First-principles data

crystal & space group & case & functional & remark & result \\
\hline
tetragonal FeIrO4 & I4_1md & - & r²SCAN+rVV10 & - & shear elastic modulus 85 GPa; tensile modulus 226 GPa \\
Sc2Pt9Sb & P4/mmm & (112) surface & r²SCAN+rVV10 & - & work function φ 4.9 eV \\
tetragonal Mg2ZnO3 & I4/mmm & - & r2SCAN & - & electron DOS mass 0.32 m0; m*_DOS,h 4.20 m0; smallest vertical gap to the next band up among states near the conduction band edge 4.48 eV; lightest principal electron mass 0.32 m0; heaviest principal electron mass 0.34 m0; splitting between the spin-up and spin-down conduction band minima 0.00 eV \\
hexagonal InTa2Se4 & P6_3/mmc & - & r²SCAN+rVV10 & - & volume 22 A^3/atom \\
monoclinic HfZr5N5 & C2/m & He_i center & r2SCAN & - & He binding energy (one added atom) -3.04 eV; relaxation volume of one He interstitial 3.7 Å³; total magnetic moment of the cell with one extra He atom relative to the pristine cell 0.00 Bohr magnetons \\
monoclinic La15BiMo8O48 & Cm & - & HSE06 & - & magnetization M 0.0 μB/atom \\
orthorhombic CaHf3N4(0 2 1) slab & Cmmm & - & r2SCAN & - & work function φ 1.7 eV \\
SiSe & P21/c & - & G0W0 with spin-orbit coupling & - & theoretical E_gap 1.6 eV \\
orthorhombic ordered SiSe0.75S0.25 & Pmn2_1 & - & HSE06 & - & ΔH_f 0.1 eV per atom \\
tetragonal ordered Mg0.5Hg0.5S & P-4m2 & - & r²SCANh & - & volume 24 A^3/atom \\
12R-Cs2NaCrF6 & - & - & r²SCAN+U & - & density 4.45 g/cm3; decomposition energy (negative if stable) -41 meV/atom \\
triclinic Ni8Co3Sn(PO4)8 & P1 & - & r²SCAN+U & the magnetic order is undecided & magnetization M 0.1 μB/atom \\